First-principles data

* PdRuO4 in Cmmm: DFT (r2SCAN) density 7.06 g/cm³, decomposition energy (negative if stable) -9 meV atom⁻¹, crystal binding energy relative to isolated atoms 4.47 eV atom⁻¹, total density of states (TDOS) at E$_{F}$ 0.30 per eV per atom
* Ca$_{2}$Pd$_{2}$Sb in Immm, no. 71: DFT (r2SCAN) heat of formation -0.92 eV atom⁻¹
* InAlN$_{2}$ in Pmc2$_{1}$, no. 26: r2SCAN+rVV10 K$_{0}$ 175 GPa
* NaInTe$_{2}$ in Ibam, no. 72: r2SCAN+rVV10 density 5.27 g/cm³, crystal binding energy relative to isolated atoms 2.93 eV atom⁻¹
* (0001)-oriented Cd(OH)Cl surface in P-3m1, no. 164: DFT (r2SCAN) IE (semilocal DFT) 8.28 eV, depth of the conduction band minimum below the vacuum level in semilocal DFT 5.62 eV
* Hg$_{3}$S$_{2}$F$_{2}$ in I2$_{1}$3, no. 199: DFT (r2SCAN) heat of formation -0.90 eV atom⁻¹
* ZrFeSi in Pnma: DFT (PBEsol) modulus of rigidity 92 GPa, Young's modulus 237 GPa
* Ta2NbW4Re2 in I4/mmm: DFT (r2SCAN) heat of formation -0.25 eV atom⁻¹
* AgCr$_{2}$O$_{4}$ in Fd-3m, no. 227: DFT (r2SCAN) heat of formation -1.78 eV atom⁻¹
* Nb2S in Fmm2, (010) surface: r2SCAN+D4 specific surface energy 1.66 J/m²
* MgBe$_{2}$Te$_{3}$ in Cmc2$_{1}$, no. 36: QSGW lowest direct quasiparticle bandgap at the QSGW level 4.28 eV
* (112)-oriented TiCoZn$_{2}$ surface in I4/mmm, no. 139: DFT (r2SCAN) (remark: perhaps lowered by a distortion) specific surface energy 1.83 J/m²
* (010)-oriented Zn$_{2}$TeO$_{5}$ surface in Cmcm, no. 63: DFT (r2SCAN) specific surface energy 0.66 J/m²
* KZnF$_{3}$ in P6$_{3}$/mmc, no. 194: hybrid DFT (HSE06) calculated direct gap E$_{g}$^dir 6.71 eV
* In$_{2}$TiO$_{5}$ in Pnma, no. 62: hybrid DFT (HSE06) net spin moment 0.00 μ_B/atom
* Ba$_{2}$MgIr$_{2}$ in C2/m, no. 12: r2SCAN+rVV10 (remark: the magnetic order is undecided) net spin moment 0.00 μ_B/atom
* SrSi4O9 in Ama2: hybrid DFT (HSE06) net spin moment 0.00 μ_B/atom
* Zn$_{2}$Ni$_{11}$O$_{13}$ in Immm, no. 71: r2SCAN+U heat of formation -1.29 eV atom⁻¹
* RbBaSbO$_{4}$ in P2$_{1}$2$_{1}$2$_{1}$, no. 19, neutral oxygen monovacancy: DFT (r2SCAN) net moment change per monovacancy (ΔM$_{vac}$) 0.00 Bohr magnetons
* (0001)-oriented Ni$_{7}$Cu$_{5}$ surface in P6$_{3}$, no. 173: DFT (r2SCAN) (remark: on the NiCu2 side of (0001), with the saddle 0.38 eV below the gas) r2SCAN activation energy for H$_{2}$ dissociation from the gas phase 0 eV
* KCuS$_{4}$ in C2/c, no. 15: hybrid DFT (HSE06) net spin moment 0.00 μ_B/atom
* (11-20)-oriented HgZnSeS surface in R3m, no. 160: r2SCAN+rVV10 E$_{vac}$ − E$_{VBM}$ 5.88 eV
* MnCr2C2 in Pnma, #62: DFT (r2SCAN) modulus of rigidity 161 GPa, Young's modulus 392 GPa
* NaCaSnON in R3m: r2SCAN+rVV10 K$_{0}$ 66 GPa